{"compound": "La2IrZn2", "space_group": "C2/m", "method": "DFT (r2SCAN)", "occupation n_5d per La atom": 2.5, "barycentre of the filled part of the La 5d band referenced to the Fermi energy [eV]": -2.09, "occupation n_4f per La atom": 0.2, "barycentre of the filled part of the La 4f band referenced to the Fermi energy [eV]": -1.67, "occupation n_5d per Ir atom": 8.2, "barycentre of the filled part of the Ir 5d band referenced to the Fermi energy [eV]": -2.55}
{"compound": "Ag5Sb3", "space_group": "Cmmm, #65", "method": "DFT (r2SCAN)", "plasma frequency ωp [eV]": 5.71, "rms band velocity at the Fermi level [×10⁵ m/s]": 9.05, "electrical resistivity times electron MFP [×10⁻¹⁶ Ω m²]": 14.4, "lowest free-carrier plasma energy [eV]": 4.99, "ħω_p (max) [eV]": 6.32, "resistivity–mean free path product along the best axis [×10⁻¹⁶ Ω m²]": 11.6}